Calculated properties

SrMg3SnN4(010) surface (Cm) (6.9 Å slab) was studied in PBEsol, where its surface energy equals 1.5 J/m2.
Neutral interstitial H (H_i) in FeZnSnO4 (Imma) (supercell size: 28 atoms) was studied in PBEsol+DMFT, where its largest lasting moment of a d shell in the paramagnet equals 3.865 μB and its largest instantaneous moment of a d shell equals 3.886 μB.
Au on the vanadium site (Au_V) in V2GaC (P6_3/mmc) (sublattice concentration 1/16) was studied in rev-vdW-DF2, where its density of states within about 0.4 eV of the Fermi level equals 0.625 states/eV per atom.
Within HISS, Sc4RhPd2Ag(10-10) surface (R-3m) (6.7 Å slab) is found to have a density of states within about 0.2 eV of the Fermi level of 0.546 states/eV per atom.